DFT results

Crystal & System & Theory & Remark & Result \\
\hline
wurtzite ZnO(10-10) hydroxylated to 3.0 terminal and 3.0 bridging OH plus 3.0 adsorbed H$_{2}$O per nm² & Al atom (in C2H6Al; bonded to 2 C, and to 2 O of the surface) of the adsorbed product of the step O-H* + AlMe3 → O-AlMe2* + CH4, adsorbate coverage of 0.75 per nm² & r²SCAN+rVV10 & the product may have lower forms & bond distance R(Al–C) 1.96 Å; shortest Al–O bond length to the surface 1.80 Å; longest Al–O bond length to the surface 1.88 Å; height h above the top non-H atom of the adsorbate-free slab 1.2 Å \\
bare GaN (10-10) substrate & Al atom (in CH3AlCl; bonded to C and Cl, and to 2 N and Ga of the surface) of reacted AlMe2Cl (split into CH3AlCl (on Ga and N) and CH3 (on Ga)), adsorbate coverage of 1.01 per nm² & r²SCAN+rVV10 & other products may be lower & bond distance R(Al–C) 1.94 Å; bond distance R(Al–Cl) 2.30 Å; shortest Al–N bond length to the surface 1.94 Å; longest Al–N bond length to the surface 1.96 Å; interatomic distance of the Al-Ga bond (adsorbate to substrate) 2.54 Å; height h above the top non-H atom of the adsorbate-free slab 1.4 Å \\